Computed values

compound, symmetry, system, theory, result
lithium niobium sulfide (Li₃NbS₄), P-43m, -, HSE, calculated band gap 3.8 eV
W₅Ru₃ intermetallic, Cmmm, -, SCAN, volume 15 Å³/atom
Mg₂Al₂S₂Se₃, P-3m1, -, r2SCAN+D3(BJ)-ATM, mean electron mass 0.39 m_e
C15 TaV2, Fd-3m, "+1.6% biaxial strain in the (111) plane, other dimensions held", PET-MAD-S 1.6 (machine-learned potential), "energy relative to the unstrained cell 8.960 meV/atom; mean in-plane stress, positive in tension 5.815 GPa"
potassium lanthanum yttrium oxide (K₂LaYO₄), P2/m, under +2.25% shear between [010] and [001], HSE06+BSE, refractive index at 589 nm with excitons 1.993
CuTa2Sb3, P-4m2, -, GGA-PBEsol, volume 19 Å³/atom
TaRu₃Al₂ intermetallic, Cmmm, -, r²SCAN, "density of states within about 0.2 eV of the Fermi level 0.304 states/eV per atom; Drude plasma energy (mean over directions) 4.364 eV; resistivity times mean free path, ρλ (mean over directions) 16.44 10⁻¹⁶ Ω m²"
BaAlIn₃ intermetallic, I4mm, constrained to the BaMgIn₃ lattice, WC, calculated band gap 0.0 eV